Al4NbTa (space group P2) by DFT (PBEsol) -> electronic density of states near the Fermi level (within about 0.4 eV) 0.597 states/eV per atom
CuO (copper monoxide) (space group Cmce) by rev-vdW-DF2 -> electronic density of states near the Fermi level (within about 0.4 eV) 0.793 states/eV per atom
NiPd5Te6 (space group P-3m1) by DFT (PBEsol) -> electronic density of states near the Fermi level (within about 0.4 eV) 0.581 states/eV per atom
ReMo3S8 (space group Pm) by PBE+D3(BJ) -> electronic density of states near the Fermi level (within about 0.4 eV) 0.242 states/eV per atom
ZnFeAsCl (space group Cm), biaxially strained by -2.4% in the (001) plane by PBE+D3(BJ) (remark: doubtful) -> electronic density of states near the Fermi level (within about 0.4 eV) 0.709 states/eV per atom
TiMo2SnSe8 (space group C2/m) by RPBE -> electronic density of states near the Fermi level (within about 0.4 eV) 0.492 states/eV per atom
FeTe (space group Cmcm) by DFT (PBEsol) -> electronic density of states near the Fermi level (within about 0.4 eV) 1.162 states/eV per atom, largest on-site spin moment 0.682 Bohr magnetons [experimental value: FeTe (P4/nmm): ordered moment = 2 μB (for Fe)]
NbWS3Te (space group Pmm2), +0.8% uniaxial strain along [001] by PBE+D3(BJ) -> electronic density of states near the Fermi level (within about 0.4 eV) 0.461 states/eV per atom, strain energy 0.691 meV/atom, uniaxial stress σ (positive in tension) 0.783 GPa
Nb3HfO8 (space group Immm) by DFT (PBEsol) -> electronic density of states near the Fermi level (within about 0.4 eV) 0.551 states/eV per atom
Sn7Ge3Si6 (space group Pm) by r2SCAN+SOC -> electronic density of states near the Fermi level (within about 0.4 eV) 0.130 states/eV per atom
MnO (manganous oxide) (space group I-4m2) by DFT (PBE) (remark: doubtful) -> electronic density of states near the Fermi level (within about 0.4 eV) 0.062 states/eV per atom
W4As3Te2I3 (space group Pm), in the unit cell of W4As3Te2Br3 by PBE+D3(BJ) -> electronic density of states near the Fermi level (within about 0.4 eV) 0.495 states/eV per atom
W3HfC2 (space group P63/mmc), biaxially strained by +2% in the (0001) plane by vdW-DF-cx -> electronic density of states near the Fermi level (within about 0.4 eV) 0.770 states/eV per atom, strain energy 13.57 meV/atom, average in-plane normal stress (+ tensile, − compressive) 7.248 GPa
BAlNSb (space group P3m1), under an applied pressure of 4 GPa by DFT (PBE) -> electronic density of states near the Fermi level (within about 0.4 eV) 0.162 states/eV per atom
SnZnAg2La2 (space group Pc), in the unit cell of La2Pd2ZnSn by optB86b-vdW -> electronic density of states near the Fermi level (within about 0.4 eV) 0.712 states/eV per atom
Zn3Al2Ge3N8 (space group Cmm2), +2.25% biaxial strain in the (001) plane by DFT (PBEsol) -> electronic density of states near the Fermi level (within about 0.4 eV) 0.020 states/eV per atom, strain energy 7.519 meV/atom, average in-plane normal stress (+ tensile, − compressive) 4.827 GPa
Ni3Fe3Se8 (space group C2/m), (001) plane strained biaxially by -4.5%, remaining dimensions unchanged by DFT-LDA -> electronic density of states near the Fermi level (within about 0.4 eV) 0.751 states/eV per atom, spin polarization ratio near the Fermi energy -2.32 %, largest on-site spin moment 0.237 Bohr magnetons, average in-plane normal stress (+ tensile, − compressive) -16.33 GPa
CuRh2O4 (space group Fd-3m) by AM05 (remark: doubtful) -> electronic density of states near the Fermi level (within about 0.4 eV) 0.656 states/eV per atom, spin polarization ratio near the Fermi energy -16.12 %
MgCo6Si4Ge2 (space group P3m1), +2% biaxial strain in the (0001) plane, other dimensions held by DFT (r2SCAN) -> electronic density of states near the Fermi level (within about 0.4 eV) 0.404 states/eV per atom, strain energy 13.16 meV/atom, average in-plane normal stress (+ tensile, − compressive) 8.036 GPa
Ti4S2Se3Te3 (space group P3m1) by r2SCAN+rVV10 -> electronic density of states near the Fermi level (within about 0.4 eV) 0.348 states/eV per atom
AlB3N4 (space group P-6m2), at 2 GPa by DFT (r2SCAN) -> electronic density of states near the Fermi level (within about 0.4 eV) 0.131 states/eV per atom
ZrTaNbN3 (space group C2/c) by DFT (PBE) -> electronic density of states near the Fermi level (within about 0.4 eV) 0.346 states/eV per atom
MoZrSe2Te2 (space group Pm), in the unit cell of TiMoSe2Te2 by DFT-LDA -> electronic density of states near the Fermi level (within about 0.4 eV) 0.630 states/eV per atom
IrPt (space group R-3m), on the lattice of IrCo by DFT-LDA -> electronic density of states near the Fermi level (within about 0.4 eV) 0.923 states/eV per atom